DFT results

tetragonal indium aluminum arsenide (In<sub>2</sub>AlAs<sub>3</sub>) (I-4m2), silicon replacing aluminum (Si<sub>Al</sub>); r2SCAN+rVV10 with HSE06 band edges; donor level (1+/0) above E<sub>v</sub>: 1.11 eV; donor ionization energy (1+/0): 0.01 eV
hexagonal copper gold gallium oxide (CuAuGa<sub>2</sub>O<sub>4</sub>) (P-6m2), magnesium replacing gallium (Mg<sub>Ga</sub>); r2SCAN with HSE06 band edges; acceptor ionization energy (0/1-): 0.06 eV; acceptor level (0/1-) below E<sub>c</sub>: 1.43 eV
Ba2ScSbO6 (Fm-3m), Ba on Sc's site; DFT-HSE06 (remark: further charges may be stable); acceptor ionization energy (0/1-): 0.65 eV; acceptor level (0/1-) below E<sub>c</sub>: 4.70 eV
orthorhombic Sr<sub>3</sub>GeO (Pnma), fluorine replacing oxygen (F<sub>O</sub>); DFT-HSE06; donor level (1+/0) above E<sub>v</sub>: 0.73 eV; donor ionization energy (1+/0): 0.00 eV
monoclinic strontium yttrium fluoride (SrYF<sub>5</sub>) (C2/c), fluorine interstitial (F<sub>i</sub>); r2SCAN with HSE06 band edges; donor level (1+/0) above E<sub>v</sub>: 1.06 eV; donor ionization energy (1+/0): 8.42 eV; acceptor ionization energy (0/1-): 2.11 eV; acceptor level (0/1-) below E<sub>c</sub>: 7.38 eV
gallium phosphide, tellurium-hydrogen pair (Te<sub>P</sub>–H<sub>i</sub>); DFT-HSE06 (remark: Te_P–H_i(+2) is lower with its parts further apart); transition level (2+/0) above E<sub>v</sub>: 0.61 eV; transition level (2+/0) below E<sub>c</sub>: 1.63 eV
Ga2S3 (Imm2), P on S's site, site 4d at 0 0.33 0.24; r2SCAN with HSE06 band edges (remark: further charges may be stable); acceptor ionization energy (0/1-): 0.51 eV; acceptor level (0/1-) below E<sub>c</sub>: 2.07 eV
Sr2SmSbO6 (P21/c), Sr on Sm's site; DFT-HSE06 (remark: 4f levels left out); donor level (1+/0) above E<sub>v</sub>: 0.65 eV; donor ionization energy (1+/0): 4.98 eV; acceptor ionization energy (0/1-): 0.70 eV; acceptor level (0/1-) below E<sub>c</sub>: 4.93 eV
tetragonal thorium oxyselenide (P4/nmm), selenium vacancy (V<sub>Se</sub>); r2SCAN with HSE06 band edges (remark: further charges may be stable); double donor level (2+/1+) above E<sub>v</sub>: 1.52 eV; double donor level (2+/1+) below E<sub>c</sub>: 0.09 eV
monoclinic Cu<sub>2</sub>CdGeTe<sub>3</sub>S (Cm), indium replacing cadmium (In<sub>Cd</sub>); DD-RSH-CAM; donor level (1+/0) above E<sub>v</sub>: 0.88 eV; donor ionization energy (1+/0): 0.02 eV
β-silicon nitride (P6<sub>3</sub>/m), oxygen-vacancy pair (O<sub>N</sub>–V<sub>N</sub>); PBE0; transition level (2+/0) above E<sub>v</sub>: 2.38 eV; acceptor ionization energy (0/1-): 4.54 eV
monoclinic potassium metaphosphate (P2<sub>1</sub>/c), fluorine replacing oxygen (F<sub>O</sub>), at (0.27, 0.55, 0.03) on a 4e lattice site; r2SCAN with HSE06 band edges; transition level (1+/1-) above E<sub>v</sub>: 4.21 eV; transition level (1+/1-) below E<sub>c</sub>: 2.83 eV
monoclinic GeSb<sub>4</sub>S<sub>7</sub> (P2<sub>1</sub>/m), antisite sulfur on the germanium sublattice (S<sub>Ge</sub>); r2SCAN+rVV10 with HSE06 band edges (remark: further charges may be stable); transition level (2+/0) above E<sub>v</sub>: 0.26 eV; transition level (2+/0) below E<sub>c</sub>: 1.37 eV
orthorhombic magnesium zinc oxide (Mg<sub>3</sub>ZnO<sub>4</sub>) (Cmmm), nitrogen replacing oxygen (N<sub>O</sub>), Wyckoff position 4h (0.25, 0, 0.5); DFT-HSE06; donor level (1+/0) above E<sub>v</sub>: 1.10 eV; donor ionization energy (1+/0): 4.19 eV; acceptor ionization energy (0/1-): 1.97 eV; acceptor level (0/1-) below E<sub>c</sub>: 3.32 eV
Zn4BeS5 (I-4m2), interstitial S; r2SCAN with HSE06 band edges; double acceptor level (1-/2-) above E<sub>v</sub>: 3.26 eV; double acceptor level (1-/2-) below E<sub>c</sub>: 0.50 eV
antiperovskite Ca3BiN (Pm-3m), Ca vacancy; DFT-HSE06; acceptor ionization energy (0/1-): 0.00 eV; acceptor level (0/1-) below E<sub>c</sub>: 1.05 eV; double acceptor level (1-/2-) above E<sub>v</sub>: 0.03 eV; double acceptor level (1-/2-) below E<sub>c</sub>: 1.03 eV
cinnabar-type mercury selenide (P3<sub>2</sub>21), cobalt replacing mercury (Co<sub>Hg</sub>); r2SCAN+rVV10 with HSE06 band edges (remark: further charges may be stable); donor level (1+/0) above E<sub>v</sub>: 0.15 eV; donor ionization energy (1+/0): 1.28 eV; acceptor ionization energy (0/1-): 1.38 eV; acceptor level (0/1-) below E<sub>c</sub>: 0.04 eV
monoclinic Hg<sub>2</sub>Ge<sub>2</sub>AsP<sub>3</sub> (C2), oxygen replacing phosphorus (O<sub>P</sub>), Wyckoff position 4c at (0.25, 0.24, 0.28); DFT-HSE06; donor level (1+/0) above E<sub>v</sub>: 0.49 eV; donor ionization energy (1+/0): 0.00 eV
tetragonal zircon bismuth vanadate, molybdenum replacing vanadium (Mo<sub>V</sub>); DFT-HSE06 (remark: further charges may be stable); donor level (1+/0) above E<sub>v</sub>: 2.92 eV; donor ionization energy (1+/0): 0.82 eV
monoclinic barium magnesium titanium nitride (BaMg<sub>3</sub>TiN<sub>4</sub>) (Cm), niobium replacing titanium (Nb<sub>Ti</sub>); DFT-HSE06; donor level (1+/0) above E<sub>v</sub>: 2.90 eV; donor ionization energy (1+/0): 0.43 eV; acceptor ionization energy (0/1-): 3.31 eV; acceptor level (0/1-) below E<sub>c</sub>: 0.02 eV
trigonal barium tetragermanate (P321), oxygen vacancy (V<sub>O</sub>), on the 6g position, fractional coordinates 0.25, 0.51, 0.33; DD-RSH-CAM (remark: further charges may be stable); transition level (2+/0) above E<sub>v</sub>: 4.43 eV; transition level (2+/0) below E<sub>c</sub>: 2.84 eV
tetragonal strontium magnesium titanium nitride (SrMg<sub>3</sub>TiN<sub>4</sub>) (I4<sub>1</sub>/a), nitrogen vacancy (V<sub>N</sub>), Wyck. 16f, x/a = 0.08, y/b = 0.08, z/c = 0.69; r2SCAN with HSE06 band edges; triple donor level (3+/2+) above E<sub>v</sub>: 0.65 eV; triple donor level (3+/2+) below E<sub>c</sub>: 2.95 eV; double donor level (2+/1+) above E<sub>v</sub>: 1.38 eV; double donor level (2+/1+) below E<sub>c</sub>: 2.22 eV; donor level (1+/0) above E<sub>v</sub>: 2.40 eV; donor ionization energy (1+/0): 1.19 eV
monoclinic LaAg<sub>3</sub>P<sub>2</sub>S<sub>8</sub> (C2/c), nitrogen replacing sulfur (N<sub>S</sub>), Wyck. 8f, x/a = 0.14, y/b = 0.25, z/c = 0.31; DFT-HSE06; acceptor ionization energy (0/1-): 0.47 eV; acceptor level (0/1-) below E<sub>c</sub>: 2.57 eV
Mg2ZnTe3 (Cc), Te on Zn's site; r2SCAN+rVV10 with HSE06 band edges; double donor level (2+/1+) above E<sub>v</sub>: 0.30 eV; double donor level (2+/1+) below E<sub>c</sub>: 2.62 eV; donor level (1+/0) above E<sub>v</sub>: 0.80 eV; donor ionization energy (1+/0): 2.13 eV; acceptor ionization energy (0/1-): 1.73 eV; acceptor level (0/1-) below E<sub>c</sub>: 1.19 eV